DFT results

RuOs$_2$O$_6$(102) surface (space group P4$_2$/mnm) was studied in r2SCAN, where its surface energy equals 1.9 J/m2.
Within r2SCAN+rVV10, NaCuTe(112) surface (space group P4/nmm) is found to have a surface energy of 0.4 J/m2.
Within r2SCAN+U, InCr$_2$W$_2$O$_3$F$_9$(10$\bar{1}$7) surface (space group R32) (remark: may be polar) is found to have a surface energy of 1.1 J/m2.
Within r2SCAN, α-quartz GeO$_2$(0001) surface (space group P3$_1$21) is found to have a surface energy of 0.8 J/m2.
Within r2SCAN, ZrNb$_3$Cr$_2$Mn$_6$(10$\bar{1}$) surface (space group Cm) is found to have a surface energy of 2.4 J/m2.
Within r2SCAN, ZnGaAsPo(01$\bar{1}$5) surface (space group R3m) is found to have a surface energy of 0.5 J/m2.
Within r2SCAN, CsFeMoO$_5$(10$\bar{1}$0) surface (space group P3$_1$) is found to have a surface energy of 0.2 J/m2.
Within r2SCAN, BaSbTe$_3$(21$\bar{1}$) surface (space group P2$_1$/c) is found to have a surface energy of 0.3 J/m2.
Within r2SCAN, the (2-1-13) surface of FeCr3TiTe6 (space group R3) is found to have a surface energy of 0.4 J/m2.
Fe$_6$Al$_2$C(110) surface (space group Fm$\bar{3}$m) was studied in PBEsol, where its surface energy equals 2.7 J/m2.
Within PBEsol, ScNi$_2$Pd$_4$(001) surface (space group Cmmm) is found to have a surface energy of 2.0 J/m2.
The (10-13) surface of MgZnBi (space group P-3m1) was studied in r2SCAN+rVV10, where its surface energy equals 0.4 J/m2.